DFT results

According to r²SCAN on r²SCAN+rVV10 geometries, intact adsorbed Hf(OMe)4 on hydroxylated α-Al₂O₃(0001) surface with 15.3 bridging OH groups per nm² (0.73 nm⁻² coverage) has a change in vacuum level on adsorption (after minus before) of 0.79 eV.

According to r²SCAN on r²SCAN+rVV10 geometries, intact adsorbed InEt3 on bare amorphous InGaZnO₄ substrate (0.86 nm⁻² coverage) (remark: one small patch, and a learned potential made the glass; at best metastable, as a reacted form is lower) has a change in vacuum level on adsorption (after minus before) of -0.63 eV.

According to r²SCAN on r²SCAN+rVV10 geometries, the adsorbed product of the step O-H* + BCl3 → O-BCl2* + HCl on (101) face of alpha-cristobalite SiO₂ carrying 4.9 hydroxyls per square nanometre as single silanols (0.61 nm⁻² coverage) (remark: the product may have lower forms) has a change in vacuum level on adsorption (after minus before) of 0.10 eV.

According to r²SCAN on r²SCAN+rVV10 geometries, the adsorbed product of the step N-H* + WCl5 → N-WCl4* + HCl on β-Si₃N₄(0001) surface with 6.0 NH₂ and 6.0 NH groups per nm² (0.67 nm⁻² coverage) (remark: the product may have lower forms) has a change in vacuum level on adsorption (after minus before) of 1.98 eV.

At the r²SCAN on r²SCAN+rVV10 geometries level, intact adsorbed SF6 on clean monoclinic HfO₂(1̄11) surface (0.76 nm⁻² coverage) shows a change in vacuum level on adsorption (after minus before) of -0.34 eV.

At the r²SCAN on r²SCAN+rVV10 geometries level, reacted AlEt3 (split into C4H10Al (on Si) and C2H5 (on Si)) on Si(100)-p(2×2) (clean, buckled dimers) (0.85 nm⁻² coverage) (remark: other products may be lower) shows a change in vacuum level on adsorption (after minus before) of -0.31 eV.

According to r²SCAN on r²SCAN+rVV10 geometries, intact adsorbed NH3 on bare AlN(10-10) (coverage 1.08 per nm²) has a change in vacuum level on adsorption (after minus before) of -0.86 eV.

According to r²SCAN on r²SCAN+rVV10 geometries, the adsorbed product of the step SiMe3(NMe2) → SiMe3* + NMe2* on bare β-Ga2O3(010) (coverage 0.73 per nm²) (remark: the surface is metastable, as it has a lower form; the product may have lower forms) has a change in vacuum level on adsorption (after minus before) of -1.08 eV.